Computed values

Within DFT (r2SCAN), Y2NiZn5 [Cmcm] is found to have an ε2^inter(0.5 eV) of 104, an ε2^inter(0.75 eV) of 85, an ε2^inter(1 eV) of 56, an ε2^inter(1.25 eV) of 39, an ε2^inter(1.5 eV) of 22 and an ε2^inter(2 eV) of 14.

Within DFT (r2SCAN), Ta6VOs [I4/mmm] is found to have an ε2^inter(3 eV) of 19 and an ε2^inter(5 eV) of 14.

Within DFT (r2SCAN), tetragonal GaLa2Pt3Zn4 [P-4m2, tetragonal] is found to have an ε2^inter(0.5 eV) of 88, an ε2^inter(0.75 eV) of 47, an ε2^inter(1 eV) of 36, an ε2^inter(1.25 eV) of 30, an ε2^inter(1.5 eV) of 23 and an ε2^inter(2 eV) of 14.

Within DFT (r2SCAN), cubic P6Rh7Sc4 [Im-3m, cubic] is found to have an ε2^inter(0.5 eV) of 15, an ε2^inter(0.75 eV) of 11, an ε2^inter(1 eV) of 32, an ε2^inter(1.25 eV) of 22, an ε2^inter(1.5 eV) of 28 and an ε2^inter(2 eV) of 15.

Sr4Rh2CuZn [P-6m2] was studied in r2SCAN+rVV10, where its ε2^inter(0.5 eV) equals 68, its ε2^inter(0.75 eV) equals 28, its ε2^inter(1 eV) equals 18, its ε2^inter(1.25 eV) equals 13, its ε2^inter(1.5 eV) equals 9.9 and its ε2^inter(2 eV) equals 12.

Within r2SCAN+rVV10, monoclinic Au2Ba2P [C2/m, monoclinic] is found to have an ε2^inter(0.5 eV) of 14, an ε2^inter(0.75 eV) of 8.7, an ε2^inter(1 eV) of 9.1, an ε2^inter(1.25 eV) of 8.9, an ε2^inter(1.5 eV) of 11 and an ε2^inter(2 eV) of 12.

Within DFT (r2SCAN), tetragonal AgBa2Cl2O2 [I4/mmm, tetragonal] is found to have an ε2^inter(0.5 eV) of 0.00, an ε2^inter(0.75 eV) of 0.00, an ε2^inter(1 eV) of 0.00, an ε2^inter(1.25 eV) of 0.04, an ε2^inter(1.5 eV) of 0.30 and an ε2^inter(2 eV) of 1.1.

NiRhSi [Pnma] was studied in DFT (r2SCAN), where its ε2^inter(0.5 eV) equals 49, its ε2^inter(0.75 eV) equals 45, its ε2^inter(1 eV) equals 32, its ε2^inter(1.25 eV) equals 22, its ε2^inter(1.5 eV) equals 18 and its ε2^inter(2 eV) equals 22.

tetragonal GaMo2Ru3 [P4/mmm, tetragonal] was studied in DFT (r2SCAN), where its ε2^inter(0.5 eV) equals 42, its ε2^inter(0.75 eV) equals 31, its ε2^inter(1 eV) equals 35, its ε2^inter(1.25 eV) equals 34, its ε2^inter(1.5 eV) equals 35 and its ε2^inter(2 eV) equals 39.

rhombohedral AlPt2Sc4 [R-3m, rhombohedral] was studied in DFT (r2SCAN), where its ε2^inter(3 eV) equals 12 and its ε2^inter(5 eV) equals 9.3.

Within DFT (r2SCAN), monoclinic La2Ru2Zn3 [C2/m, monoclinic] is found to have an ε2^inter(3 eV) of 15 and an ε2^inter(5 eV) of 7.4.

Within DFT (r2SCAN), orthorhombic In3LiMg2 [Cmmm, orthorhombic] is found to have an ε2^inter(3 eV) of 11 and an ε2^inter(5 eV) of 1.4.

tetragonal BaGaMg2Rh [P4/mmm, tetragonal] was studied in DFT (r2SCAN), where its ε2^inter(3 eV) equals 14 and its ε2^inter(5 eV) equals 4.9.

tetragonal Ru3Ta2Zn [P4/mmm, tetragonal] was studied in DFT (r2SCAN), where its ε2^inter(3 eV) equals 27 and its ε2^inter(5 eV) equals 13.

Within DFT (r2SCAN), tetragonal AlBaIrZn2 [P4/mmm, tetragonal] is found to have an ε2^inter(0.5 eV) of 1.5, an ε2^inter(0.75 eV) of 4.1, an ε2^inter(1 eV) of 5.9, an ε2^inter(1.25 eV) of 2.6, an ε2^inter(1.5 eV) of 2.9 and an ε2^inter(2 eV) of 8.0.

monoclinic Au8Cu2Sn [C2/m, monoclinic] was studied in DFT (r2SCAN), where its ε2^inter(3 eV) equals 8.6 and its ε2^inter(5 eV) equals 5.3.

tetragonal Cu6PtZn [P4/mmm, tetragonal] was studied in DFT (r2SCAN), where its ε2^inter(3 eV) equals 8.1 and its ε2^inter(5 eV) equals 5.8.

Within DFT (r2SCAN), tetragonal Al5FeLa [P4/mmm, tetragonal] is found to have an ε2^inter(0.5 eV) of 58, an ε2^inter(0.75 eV) of 46, an ε2^inter(1 eV) of 36, an ε2^inter(1.25 eV) of 36, an ε2^inter(1.5 eV) of 30 and an ε2^inter(2 eV) of 27.

Within DFT (r2SCAN), Sc2MgHfAs4 [P2/m] is found to have an ε2^inter(3 eV) of 11 and an ε2^inter(5 eV) of 9.4.

monoclinic Au2Ca8Mg [C2/m, monoclinic] was studied in DFT (r2SCAN), where its ε2^inter(3 eV) equals 2.4 and its ε2^inter(5 eV) equals 3.2.

rhombohedral Ir3La [R-3m, rhombohedral] was studied in DFT (r2SCAN), where its ε2^inter(3 eV) equals 18 and its ε2^inter(5 eV) equals 9.7.

tetragonal AsHfPd5 [P4/mmm, tetragonal] was studied in DFT (r2SCAN), where its ε2^inter(0.5 eV) equals 25, its ε2^inter(0.75 eV) equals 29, its ε2^inter(1 eV) equals 19, its ε2^inter(1.25 eV) equals 23, its ε2^inter(1.5 eV) equals 29 and its ε2^inter(2 eV) equals 27.

Within DFT (r2SCAN), monoclinic Al3Pd7 [C2/m, monoclinic] is found to have an ε2^inter(0.5 eV) of 86, an ε2^inter(0.75 eV) of 48, an ε2^inter(1 eV) of 40, an ε2^inter(1.25 eV) of 35, an ε2^inter(1.5 eV) of 29 and an ε2^inter(2 eV) of 20.

Within DFT (r2SCAN), orthorhombic NbRu3Y2 [Cmmm, orthorhombic] is found to have an ε2^inter(3 eV) of 21 and an ε2^inter(5 eV) of 11.

HfTi2Bi [P4/mmm] was studied in DFT (r2SCAN), where its ε2^inter(0.5 eV) equals 34, its ε2^inter(0.75 eV) equals 28, its ε2^inter(1 eV) equals 26, its ε2^inter(1.25 eV) equals 24, its ε2^inter(1.5 eV) equals 23 and its ε2^inter(2 eV) equals 25.

tetragonal Al2Pd3Zn [P4/mmm, tetragonal] was studied in DFT (r2SCAN), where its ε2^inter(3 eV) equals 4.4 and its ε2^inter(5 eV) equals 5.6.

Within DFT (r2SCAN), monoclinic Ni6RhV2 [C2/m, monoclinic] is found to have an ε2^inter(0.5 eV) of 87, an ε2^inter(0.75 eV) of 72, an ε2^inter(1 eV) of 55, an ε2^inter(1.25 eV) of 53, an ε2^inter(1.5 eV) of 60 and an ε2^inter(2 eV) of 48.

Within DFT (r2SCAN), orthorhombic AuPd2Zr [Pmmn, orthorhombic] is found to have an ε2^inter(3 eV) of 20 and an ε2^inter(5 eV) of 11.

Within DFT (r2SCAN), IrCu2Al4 [Cmmm] is found to have an ε2^inter(0.5 eV) of 16, an ε2^inter(0.75 eV) of 13, an ε2^inter(1 eV) of 13, an ε2^inter(1.25 eV) of 17, an ε2^inter(1.5 eV) of 17 and an ε2^inter(2 eV) of 15.

cubic AgHfPdZn [F-43m, cubic] was studied in DFT (r2SCAN), where its ε2^inter(0.5 eV) equals 84, its ε2^inter(0.75 eV) equals 59, its ε2^inter(1 eV) equals 32, its ε2^inter(1.25 eV) equals 19, its ε2^inter(1.5 eV) equals 13 and its ε2^inter(2 eV) equals 6.4.

Within DFT (r2SCAN), trigonal Au4In2Sc3Zn2 [P-3m1, trigonal] is found to have an ε2^inter(3 eV) of 10 and an ε2^inter(5 eV) of 7.9.

orthorhombic Ga5IrSc6 [Cmmm, orthorhombic] was studied in DFT (r2SCAN), where its ε2^inter(0.5 eV) equals 40, its ε2^inter(0.75 eV) equals 42, its ε2^inter(1 eV) equals 36, its ε2^inter(1.25 eV) equals 41, its ε2^inter(1.5 eV) equals 38 and its ε2^inter(2 eV) equals 22.